Calculated properties

When antiperovskite Ba3SnO (Pm-3m) is calculated with r²SCAN+rVV10, the bulk modulus K is 43 GPa.